## monoclinic MoNbTi2S8 (C2/m), biaxially strained by -0.5% in the (100) plane
CHGNet 0.3.0 (machine-learned potential) results
volume per atom: 19.1 Å3/atom

## delta′-NbN (P63/mmc)
PBEsol results
Debye temperature ΘD from the average sound velocity: 718.9 K
experiment: NbN (phase not stated): Debye temperature = 309 K

## monoclinic VLi2O2 (C2/m)
PBEsol results
calculated Eg: 0.44 eV

## MnS (Cmc21), on the lattice of MnSe
PBE results
maximum local spin moment: 4.695 Bohr magnetons
experiment: unstrained MnS (α, Fm-3m): ordered moment = 5 μB (for Mn, 4.2 K)

## Pd (Fm-3m)
r2SCAN results
average DOS within approximately ±0.2 eV of the Fermi level: 2.026 states/eV per atom
Fermi velocity averaged over the Fermi surface: 2.971 10⁵ m/s

## hexagonal RbC8 (P6/mmm), biaxially strained by -2% in the (0001) plane
PBE results
average DOS within approximately ±0.2 eV of the Fermi level: 0.227 states/eV per atom
average in-plane stress (σxx + σyy)/2 (tensile > 0): -13.24 GPa

## MnCrTi2 (Fm-3m)
MACE-MPA-0 (machine-learned potential) results
E_form: -0.12 eV/atom

## FeAsS (P21/c), -2.25% biaxial strain in the (001) plane, other dimensions held
r2SCAN results
effective mass of electrons: 2.09 m_0